DFT results

Q: What does DD-PBE0 on HSE06 geometries give for a nearest-neighbor C(O)–Ga(Al) pair in sapphire (Al₂O₃) (charge -1, spin 1/2, about C1 symmetry, nucleus: O with 3 Al at 1.85 to 1.93 Å and 1 Ga at 1.94 Å, 3.01 Å from the atom with the most spin)?
A: The isotropic ¹⁷O hyperfine coupling a is -9.31 MHz, the axial ¹⁷O hyperfine coupling b (A∥ = a + 2b) is -2.54 MHz, the quadrupole coupling eQVzz/h of ¹⁷O is 2.31 MHz and the net spin on the atom (in its Voronoi cell) is 0.014 electrons.

Q: What does PBEsol on HSE06 geometries give for a nearest-neighbor B(Mg)–Ti(Mg) pair in MgO [Fm3̄m] (charge +2, spin 1/2, about C1 symmetry, nucleus: O with 5 Mg at 2.09 to 2.16 Å and 1 Ti at 2.10 Å, 2.1 Å from the atom with the most spin)?
A: The isotropic ¹⁷O hyperfine coupling a is 1.83 MHz, the axial ¹⁷O hyperfine coupling b (A∥ = a + 2b) is -3.98 MHz, the quadrupole coupling eQVzz/h of ¹⁷O is 0.56 MHz and the net spin on the atom (in its Voronoi cell) is 0.031 electrons.